Calculated properties

Calculations on KYCoBr6 (C2) with r2SCAN+U+rVV10 yield a net magnetic moment of 0.00 μB/atom. Calculations on Sr₃Mn₂AlO₉ (P-3m1) with r2SCAN+U yield a states at the Fermi level per eV per atom of its element (Sr 4d) of 0.026, a states at the Fermi level per eV per atom of its element (Mn 3d) of 0.013, a states at the Fermi level per eV per atom of its element (Al 3p) of 0.004 and a states at the Fermi level per eV per atom of its element (O 2p) of 0.46. With r2SCAN+rVV10, we obtain for Ba₂AuS (Pmmn) a unscreened plasma energy of free electrons of 2.51 eV, a least unscreened plasma energy over polarisations of 1.52 eV, a lowest plasmon of 1.96 eV, a width of clear window above plasmon of 0.43 eV, a sunlight absorbed by an opaque piece of 65 % and a daylight through a 10 nm film of 90 %. With r2SCAN+U, we obtain for Sr₄FeSnO₈ (P4/mmm) a colour CIELAB (L*) of 44, a colour CIELAB (a*) of 1, a colour CIELAB (b*) of -7 and a colour CIELAB (C*) of 7. Calculations on ScRh₂P₂ (I4/mmm) with r²SCAN yield a states at the Fermi level of 0.41 per eV per atom. Calculations on Pd₃Au₂In₃ (P6₃/mcm) with r²SCAN yield a permittivity at 633 nm (ε1) of -9.5 and a permittivity at 633 nm (ε2) of 10. Calculations on Pd₆As₂Se (C2/m) with r²SCAN yield a mean Bader basin volume (Pd) of 16.2 Å³, a mean Bader basin volume (As) of 14.7 Å³ and a mean Bader basin volume (Se) of 20.1 Å³. Calculations on BaSr₂ZrO₅ (Immm) with HSE06 yield a calculated least direct gap of 4.60 eV and a calculated band gap with spin-orbit coupling of 4.58 eV. With r²SCAN, we obtain for Ba₃Au₂Si₄ (C2/m) a plasma frequency of 2.97 eV, a rms Fermi velocity of 3.66 ×10⁵ m/s, a resistivity times mean free path of 24.2 ×10⁻¹⁶ Ω m², a lowest plasma frequency of 1.48 eV, a highest plasma frequency of 3.78 eV and a resistivity times mean free path along best axis of 17.1 ×10⁻¹⁶ Ω m². With r²SCAN, we obtain for TiTa3Ge2C2 (P3m1) a bulk modulus of 206 GPa. With r²SCAN, we obtain for Mg3Ir3Ga2 (Immm) a field gradient Vzz (Ga) of -5.78 ×10²¹ V/m², a field gradient's asymmetry (Ga) of 0.19, a quadrupole coupling size (Ga) of 23.9 MHz and a highest NQR line (Ga) of 12.0 MHz. With r²SCAN, we obtain for Au₇InAl₂ (I4/mmm) an electrons per atom (filled shells, Al 3p) of 2.5 and a band centre from the Fermi level (filled shells, Al 3p) of -4.21 eV. With r²SCAN, we obtain for BaAgAu₁₀ (Pmmm) a field gradient Vzz (Ba) of 7.43 ×10²¹ V/m², a field gradient's asymmetry (Ba) of 0.65, a quadrupole coupling size (Ba) of 42.4 MHz, a highest NQR line (Ba) of 22.6 MHz, a field gradient Vzz (Ag) of 5.10 ×10²¹ V/m² and a field gradient's asymmetry (Ag) of 0.56. With r²SCAN, we obtain for Y₆Cu₂Zn (Immm) a net magnetic moment of 0.03 μB/atom. With r²SCAN, we obtain for Ca₂GaRhO₅ (Cmc2₁) an electron mass (along b) of 0.80 m_e, an electron mass (along a) of 1.3 m_e and an electron mass (along c) of 1.8 m_e. With r2SCAN+rVV10, we obtain for AgPb₂Cl₅ (C2/c) an electron density of states mass of 1.6 m_e, an effective density of conduction states at 300 K of 5e+19 per cm³, a distance to the next conduction band of 0.05 eV, a hole mass of 1.1 m_e, a hole density of states mass of 2.6 m_e and an effective density of valence states at 300 K of 1e+20 per cm³. With r²SCAN, we obtain for Zr3Ru2In (P4/mmm) a colour CIELAB (L*) of 80, a colour CIELAB (a*) of -1, a colour CIELAB (b*) of 5 and a colour CIELAB (C*) of 5. With r2SCAN+U, we obtain for Rb₂UBr₅F (Cm) an electrons per atom (filled shells, Rb 4p) of 6.0, a band centre from the valence band top (filled shells, Rb 4p) of -10.29 eV, an electrons per atom (filled shells, U 6d) of 1.7, a band centre from the valence band top (filled shells, U 6d) of -3.06 eV, an electrons per atom (filled shells, U 5f) of 2.8 and a band centre from the valence band top (filled shells, U 5f) of -0.77 eV. Calculations on Ni₈RhIr₂ (C2/m) with r²SCAN yield a sizes of spin moments (with spin-orbit coupling, Ni) of 0.85 μB, a sizes of spin moments (with spin-orbit coupling, Rh) of 0.88 μB, a sizes of spin moments (with spin-orbit coupling, Ir) of 0.60 μB and a net spin moment (with spin-orbit coupling) of 8.37 μB per formula unit. Calculations on ScTiSn (P4/nmm) with r²SCAN yield a net magnetic moment of 0.00 μB/atom. With r²SCAN, we obtain for Y₃MnS₆ (Cmc2₁) a mean Bader charge (Y) of 2.04 e, a mean Bader charge (Mn) of 1.26 e and a mean Bader charge (S) of -1.23 e. With r²SCAN, we obtain for Li₂UZr₂Se₆ (C2/m) a net magnetic moment of 0.00 μB/atom. Calculations on Tl₃Dy₂SbTe₆ (C2/m) with r2SCAN+rVV10 yield a formation energy of -0.90 eV/atom. With r²SCAN, we obtain for Y3Ni2Ga7 (Cmmm) (remark: metallic, and in good metals electrons carry most of the heat) an electronic thermal conductivity by Wiedemann Franz at 300 K of 23 W/(m K), a bulk over shear modulus of 1.69, a longitudinal sound speed of 5.05 km/s, a transverse sound speed of 2.90 km/s, a mean sound speed of 3.22 km/s, a Debye temperature of 365 K and a minimum lattice thermal conductivity of 0.87 W/(m K).